Calculated properties

LAK run on thallium (Im-3m, no. 229), r2SCAN-relaxed structure (remark: the lattice has imaginary phonons at 295 K in one or more functionals) finished: average carrier speed at the Fermi level = 13.5 ×10⁵ m/s
r²SCAN run on L12 Ag3In, r2SCAN-relaxed structure finished: average carrier speed at the Fermi level = 13.7 ×10⁵ m/s